transition-state theory on RPBE//r2SCAN+rVV10 run on otherwise H-passivated Si(110) surface, reaction I* + H* → HI(g) (recombinative desorption) at two bonded surface atoms (Ge-I and Ge-H), 1.25 nm² simulation cell (remark: r2SCAN+rVV10 missed its lab check on barriers; the products lie above the transition state) finished: log₁₀ of the first-order rate constant for barrier crossing at 400 °C, in s⁻¹ = 0.7, log₁₀ of the first-order rate constant for barrier crossing at 600 °C, in s⁻¹ = 3.7, log₁₀ of the first-order rate constant for barrier crossing at 800 °C, in s⁻¹ = 5.5, log₁₀ of the first-order rate constant for barrier crossing at 1000 °C, in s⁻¹ = 6.8
transition-state theory on r2SCAN+rVV10 run on hydroxylated α-cristobalite SiO2(101) with 4.9 single silanols per nm², reaction O-SiH(NMe2)2* + N2O → O-Si(NMe2)2(OH)* + N2 (oxidant's insertion; following O-H* + SiH(NMe2)3 → O-SiH(NMe2)2* + HNMe2; the grafted Si is bonded to one O of the surface), 1.63 nm² simulation cell (remark: not checked against measurements) finished: log10 k (s⁻¹) for barrier crossing from the adsorbed state, 300 °C = -4.7, log10 k (s⁻¹) for barrier crossing from the adsorbed state, 400 °C = -2.1
transition-state theory on rev-vdW-DF2//r2SCAN+rVV10 run on clean Si(001)-2×1 with rebonded SB steps, reaction SiH4(g) → SiH3* + H* (dissociative adsorption) at the two atoms of the upper terrace's last dimer (bare Si and bare Si), 4.73 nm² cell (remark: r2SCAN+rVV10 missed its lab check on barriers; the steps were kept buckled, though a level form with spins is lower in some methods) finished: log10 k (s⁻¹) for barrier crossing from the adsorbed state, 800 °C = 9.6, log10 k (s⁻¹) for barrier crossing from the adsorbed state, 1000 °C = 9.9